[DFT (PBEsol)] Fe₁₂CoNi₃ in No. 221: energy of mixing from Fe3Co and Fe3Ni in the Fm-3m structure = -2.530 meV/atom, shear modulus (Hill average) = 88.71 GPa, Young's modulus (Hill average) = 232.5 GPa, highest zone-centre vibration of the computed cell = 312.5 cm⁻¹, Poisson's ratio (Hill average) = 0.310, longitudinal speed of sound in a polycrystal = 6.173 km/s